With r²SCAN, we obtain for intermetallic ScTa2Ir9 (space group P4/mmm) a plasma frequency of 5.17 eV, a Fermi-surface rms average of v_F of 5.47 ×10⁵ m/s, a ρλ of 10.8 ×10⁻¹⁶ Ω m², a min. plasma freq. of 4.86 eV, a maximum plasma frequency of 5.32 eV and a ρλ along the most favorable axis of 10.1 ×10⁻¹⁶ Ω m².
With r²SCAN, we obtain for the barium palladium gold phosphide Ba2Pd6AuP (space group C2/m) a plasma frequency of 2.27 eV, a Fermi-surface rms average of v_F of 3.89 ×10⁵ m/s, a ρλ of 40.2 ×10⁻¹⁶ Ω m², a min. plasma freq. of 1.57 eV, a maximum plasma frequency of 2.58 eV and a ρλ along the most favorable axis of 31.3 ×10⁻¹⁶ Ω m².
With r²SCAN, we obtain for the nickel gallium germanide Ni6GaGe (space group P4/mmm) a plasma frequency of 2.65 eV, a Fermi-surface rms average of v_F of 2.08 ×10⁵ m/s, a ρλ of 17.2 ×10⁻¹⁶ Ω m², a min. plasma freq. of 2.61 eV, a maximum plasma frequency of 2.68 eV and a ρλ along the most favorable axis of 17.1 ×10⁻¹⁶ Ω m².
With r²SCAN, we obtain for TiZrAsP (space group P-6m2) a plasma frequency of 2.54 eV, a Fermi-surface rms average of v_F of 3.58 ×10⁵ m/s, a ρλ of 29.5 ×10⁻¹⁶ Ω m², a min. plasma freq. of 1.90 eV, a maximum plasma frequency of 2.81 eV and a ρλ along the most favorable axis of 25.2 ×10⁻¹⁶ Ω m².
With r²SCAN, we obtain for the palladium platinum antimonide PdPtSb (space group Pnma) a plasma frequency of 4.69 eV, a Fermi-surface rms average of v_F of 5.80 ×10⁵ m/s, a ρλ of 13.9 ×10⁻¹⁶ Ω m², a min. plasma freq. of 3.52 eV, a maximum plasma frequency of 5.54 eV and a ρλ along the most favorable axis of 10.7 ×10⁻¹⁶ Ω m².
Calculations on intermetallic BaPtSn (space group C2/m) with r²SCAN yield a plasma frequency of 3.24 eV, a Fermi-surface rms average of v_F of 5.09 ×10⁵ m/s, a ρλ of 26.4 ×10⁻¹⁶ Ω m², a min. plasma freq. of 1.97 eV, a maximum plasma frequency of 3.97 eV and a ρλ along the most favorable axis of 17.5 ×10⁻¹⁶ Ω m².
Calculations on Ba2Mg2Zn15 (space group R-3m) with r²SCAN yield a plasma frequency of 3.71 eV, a Fermi-surface rms average of v_F of 4.96 ×10⁵ m/s, a ρλ of 19.5 ×10⁻¹⁶ Ω m², a min. plasma freq. of 3.71 eV, a maximum plasma frequency of 3.72 eV and a ρλ along the most favorable axis of 19.2 ×10⁻¹⁶ Ω m².
Calculations on Ti2NiZn3 (space group P6/mmm) with r²SCAN yield a plasma frequency of 3.16 eV, a Fermi-surface rms average of v_F of 3.03 ×10⁵ m/s, a ρλ of 15.9 ×10⁻¹⁶ Ω m², a min. plasma freq. of 2.44 eV, a maximum plasma frequency of 4.24 eV and a ρλ along the most favorable axis of 9.27 ×10⁻¹⁶ Ω m².
Calculations on the zirconium gold carbide Zr3AuC2 (space group P63/mmc) with r²SCAN yield a plasma frequency of 3.48 eV, a Fermi-surface rms average of v_F of 3.84 ×10⁵ m/s, a ρλ of 17.9 ×10⁻¹⁶ Ω m², a min. plasma freq. of 2.37 eV, a maximum plasma frequency of 3.92 eV and a ρλ along the most favorable axis of 14.9 ×10⁻¹⁶ Ω m².
Calculations on intermetallic Zr6RhGa2 (space group P-62m) with r²SCAN yield a plasma frequency of 3.76 eV, a Fermi-surface rms average of v_F of 3.11 ×10⁵ m/s, a ρλ of 12.2 ×10⁻¹⁶ Ω m², a min. plasma freq. of 2.43 eV, a maximum plasma frequency of 5.53 eV and a ρλ along the most favorable axis of 6.58 ×10⁻¹⁶ Ω m².
With r²SCAN, we obtain for the magnesium platinum germanide Mg8PtGe2 (space group C2/m) a plasma frequency of 3.37 eV, a Fermi-surface rms average of v_F of 6.41 ×10⁵ m/s, a ρλ of 29.1 ×10⁻¹⁶ Ω m², a min. plasma freq. of 2.94 eV, a maximum plasma frequency of 3.82 eV and a ρλ along the most favorable axis of 23.4 ×10⁻¹⁶ Ω m².
With r²SCAN, we obtain for intermetallic Sr3AgGa3 (space group C2/m) a plasma frequency of 2.47 eV, a Fermi-surface rms average of v_F of 3.05 ×10⁵ m/s, a ρλ of 26.9 ×10⁻¹⁶ Ω m², a min. plasma freq. of 1.49 eV, a maximum plasma frequency of 2.93 eV and a ρλ along the most favorable axis of 19.6 ×10⁻¹⁶ Ω m².
With r²SCAN, we obtain for intermetallic SrZrIr2Al (space group I-4m2) a plasma frequency of 3.45 eV, a Fermi-surface rms average of v_F of 4.43 ×10⁵ m/s, a ρλ of 19.7 ×10⁻¹⁶ Ω m², a min. plasma freq. of 3.20 eV, a maximum plasma frequency of 3.56 eV and a ρλ along the most favorable axis of 18.7 ×10⁻¹⁶ Ω m².
With r²SCAN, we obtain for Pt4Cu4Au5 (space group I4/m) a plasma frequency of 4.49 eV, a Fermi-surface rms average of v_F of 5.32 ×10⁵ m/s, a ρλ of 14.9 ×10⁻¹⁶ Ω m², a min. plasma freq. of 4.49 eV, a maximum plasma frequency of 4.50 eV and a ρλ along the most favorable axis of 14.6 ×10⁻¹⁶ Ω m².
Calculations on HfCr2Ga4 (space group I4/mmm) with r²SCAN yield a plasma frequency of 1.81 eV, a Fermi-surface rms average of v_F of 2.98 ×10⁵ m/s, a ρλ of 49.8 ×10⁻¹⁶ Ω m², a min. plasma freq. of 1.73 eV, a maximum plasma frequency of 1.85 eV and a ρλ along the most favorable axis of 47.9 ×10⁻¹⁶ Ω m².
With r²SCAN, we obtain for the sodium americium sulfide NaAmS2 (space group R-3m) a plasma frequency of 1.64 eV, a Fermi-surface rms average of v_F of 2.02 ×10⁵ m/s, a ρλ of 41.4 ×10⁻¹⁶ Ω m², a min. plasma freq. of 0.81 eV, a maximum plasma frequency of 1.92 eV and a ρλ along the most favorable axis of 31.9 ×10⁻¹⁶ Ω m².